Q: What does LC-ωPBE-D3(BJ)/SMD//B3LYP-D4 give for splitting of Si(CH3)F2–OSiH3 (a cluster mimicking low-k organosilica) at the Si–O bond by F⁻ in water (3 extra explicit H2O, [etchant] = 1 M, associative pathway) (remark: this method missed its lab check; the change with temperature is unreliable; rough, as its top isn't a saddle)?
A: The log10 of the Eyring rate constant per bond (s⁻¹) at 80 °C and 1 M etchant is -1.4.